DFT results

According to r2SCAN, Al_In (10-fold site) in Ba4 In6 Sr1 [P-6m2, No. 187] (1 out of 18) has a lattice constant a of 6.331 Å, a lattice constant c of 11.37 Å, a mean distance from the doped site to its 10 nearest neighbours of 3.449 Å and a change in volume per atom of -0.613 %.

According to r2SCAN, Zn substituting for Sn in HfPd9Sn2 [P4/mmm] (1 in 4) has a lattice constant a of 3.980 Å, a lattice constant c of 11.90 Å, a mean distance from the doped site to its 12 nearest neighbours of 2.794 Å and a change in volume per atom of -1.421 %.

At the r2SCAN level, Ga_Zn (7-fold site) in Ge3 La2 Zn6 [P-62m, No. 189] (1 out of 18) shows a lattice constant a of 7.689 Å, a lattice constant c of 4.132 Å, a mean distance from the doped site to its 7 nearest neighbours of 2.765 Å and a change in volume per atom of 0.318 %.

At the PBEsol level, Fe2 Mn1 Ni2 [C2/m, No. 12] (remark: doubtful) shows a lattice constant a of 4.222 Å, a lattice constant b of 2.437 Å, a lattice constant c of 10.13 Å, a density of 9.142 g/cm³, a mean distance to the nearest neighbour of 2.432 Å and a mean distance from Ni to its 12 nearest neighbours of 2.452 Å.

At the r2SCAN level, Ba2 Ni1 Zn1 [R3m, No. 160] shows a lattice constant a of 4.397 Å, a lattice constant c of 25.67 Å, a density of 4.622 g/cm³, a mean distance to the nearest neighbour of 2.924 Å and a shortest distance between two atoms of 2.539 Å.

According to r2SCAN, Pt2 Rh2 Ti3 [C2/m, No. 12] has a lattice constant a of 8.532 Å, a lattice constant b of 3.896 Å, a lattice constant c of 6.538 Å, a density of 11.66 g/cm³, a mean distance to the nearest neighbour of 2.596 Å and a β of the conventional cell of 104.2 °.

According to HSE06, Cs_Rb in Cl6 Nb1 Rb1 [R-3m, No. 166] (with 25% cesium) has a lattice constant a of 10.01 Å, a lattice constant c of 8.839 Å, a mean distance from the doped site to its 12 nearest neighbours of 3.784 Å and a change in volume per atom of 1.021 %.

At the r2SCAN level, Na_In in chalcopyrite AgInSe2 (1 out of 8) shows a lattice constant a of 6.086 Å, a lattice constant c of 12.15 Å, a mean distance from the doped site to its 4 nearest neighbours of 2.775 Å and a change in volume per atom of 0.156 %.

According to r2SCAN, Co_Cr in Cr1 Ni1 Pt2 [P4/mmm, No. 123] (1 out of 8) has a lattice constant a of 3.845 Å, a lattice constant c of 3.685 Å, a mean distance from the doped site to its 12 nearest neighbours of 2.665 Å and a change in volume per atom of -0.322 %.

At the r2SCAN level, Ag_Ru in La1 Pd1 Ru1 Y1 [F-43m, No. 216] (1 out of 8) shows a lattice constant a of 7.086 Å, a mean distance from the doped site to its 8 nearest neighbours of 3.161 Å and a change in volume per atom of 1.443 %.

At the PBEsol level, Fe4 Ga1 Ge1 Ir2 [P-4m2, No. 115] shows a lattice constant a of 4.136 Å and a lattice constant c of 5.846 Å.

At the r2SCAN level, Ag_Mg in half-Heusler MgCuSb (with 12.5% silver) shows a lattice constant a of 6.182 Å, a mean distance from the doped site to its 4 nearest neighbours of 2.680 Å and a change in volume per atom of -0.202 %.

At the r2SCAN level, Al_Pt in Pd1 Pt2 Rh1 Sc4 [R-3m, No. 166] (1 out of 8) shows a lattice constant a of 4.629 Å, a lattice constant c of 22.70 Å, a mean distance from the doped site to its 8 nearest neighbours of 2.890 Å and a change in volume per atom of 0.699 %.

At the r2SCAN level, a sheet of GeO shows a lattice constant a of 2.959 Å, a lattice constant b of 4.334 Å and a height between the outermost atoms of 2.280 Å.

According to HSE06, Rb2LiCoCl6 [P-3m1] has a lattice constant a of 7.017 Å, a lattice constant c of 6.041 Å, a density of 2.898 g/cm³, a mean distance to the nearest neighbour of 2.524 Å and a shortest distance between two atoms of 2.264 Å.

At the r2SCAN level, Pd9 W1 Zn2 [P4/mmm, No. 123] shows a lattice constant a of 3.872 Å and a lattice constant c of 11.74 Å.

According to PBEsol, Ge_Si in Co1 Fe1 Si1 [Pnma, No. 62] (1 out of 8) has a lattice constant a of 4.820 Å, a lattice constant b of 3.739 Å, a lattice constant c of 7.063 Å, a mean distance from the doped site to its 10 nearest neighbours of 2.439 Å and a change in volume per atom of 1.535 %.

At the r2SCAN level, Au_Pd in Ge1 Ni3 Pd1 Si1 [P3m1, No. 156] (1 out of 6) shows a lattice constant a of 3.953 Å, a lattice constant c of 5.374 Å, a mean distance from the doped site to its 14 nearest neighbours of 2.739 Å and a change in volume per atom of 0.927 %.

According to r2SCAN+D3(BJ), Ta_Zr (next to 6 Se) in S2 Se4 Ti1 Zr2 [P3m1, No. 156] (1 out of 8) has a lattice constant a of 3.641 Å, a lattice constant c of 18.04 Å, a mean distance from the doped site to its 6 nearest neighbours of 2.595 Å and a change in volume per atom of -1.630 %.

According to r2SCAN, Pd2Si [P31m] has a lattice constant a of 6.458 Å and a lattice constant c of 3.518 Å.

According to r2SCAN, As1 Pd2 Sn1 Sr1 [Cmme, No. 67] has a lattice constant a of 6.583 Å, a lattice constant b of 6.621 Å and a lattice constant c of 10.05 Å.

At the rVV10 level, Mo3 Se8 V1 [Imm2, No. 44] shows a lattice constant a of 3.359 Å, a lattice constant b of 25.90 Å and a lattice constant c of 5.830 Å.

According to r2SCAN, Ti_In in a sheet of Cl3 In1 (1 out of 8) has a lattice constant a of 6.453 Å, a height between the outermost atoms of 2.903 Å, a mean distance from the doped site to its 6 nearest neighbours of 2.436 Å and a change in area per atom of -0.429 %.

At the r2SCAN level, a vanadium-on-Bi substitution in rhombohedral BiAlO3 (1 out of 8) shows a lattice constant a of 5.336 Å, a lattice constant c of 13.29 Å, a mean distance from the doped site to its 6 nearest neighbours of 2.154 Å and a change in volume per atom of -1.841 %.

At the r2SCAN level, Zr substituting for Y in Y2IrNi [Fm-3m] (1 in 16) shows a lattice constant a of 6.776 Å, a mean distance from the doped site to its 8 nearest neighbours of 2.780 Å and a change in volume per atom of -0.696 %.

According to r2SCAN, N_C in C4 Nb1 Ti4 [I4/m, No. 87] (1 out of 16) has a lattice constant a of 6.924 Å, a lattice constant c of 4.294 Å, a mean distance from the doped site to its 6 nearest neighbours of 2.152 Å and a change in volume per atom of -0.471 %.

At the r2SCAN level, Be_Al (site 1 of 3) in Al3 As5 Ga3 Sb1 [Pm, No. 6] (1 out of 12) shows a lattice constant a of 7.028 Å, a lattice constant b of 4.035 Å, a lattice constant c of 9.952 Å, a mean distance from the doped site to its 4 nearest neighbours of 2.316 Å and a change in volume per atom of -1.239 %.

At the r2SCAN level, P_S (3-fold site) in H2 Na1 O4 S2 [C2, No. 5] (1 out of 8) shows a lattice constant a of 14.87 Å, a lattice constant b of 6.256 Å, a lattice constant c of 5.470 Å, a mean distance from the doped site to its 3 nearest neighbours of 1.496 Å and a change in volume per atom of 2.187 %.

At the r2SCAN level, Hf_Zr (next to 6 Te) in a sheet of Se1 Te3 Zr2 (1 out of 12) shows a lattice constant a of 7.921 Å, a height between the outermost atoms of 3.603 Å, a mean distance from the doped site to its 6 nearest neighbours of 2.886 Å and a change in area per atom of 0.003 %.

According to r2SCAN, S_As in Al1 As1 In2 N2 [P3m1, No. 156] (1 out of 4) has a lattice constant a of 3.671 Å, a lattice constant c of 9.040 Å, a mean distance from the doped site to its 4 nearest neighbours of 2.445 Å and a change in volume per atom of -0.273 %.

According to PBEsol, Sn substituting for Al in Ni5Al [Cmmm] (1 in 6) has a lattice constant a of 3.546 Å, a lattice constant b of 10.51 Å, a lattice constant c of 3.503 Å, a mean distance from the doped site to its 12 nearest neighbours of 2.550 Å and a change in volume per atom of 1.688 %.

According to r2SCAN, Ag substituting for Cu (site 2 of 2) in Cu3V2O8 [P21/c] (1 in 6) (remark: not the ground state) has a lattice constant a of 6.298 Å, a lattice constant b of 7.981 Å, a lattice constant c of 6.537 Å, a mean distance from the doped site to its 4 nearest neighbours of 2.114 Å and a change in volume per atom of 3.606 %.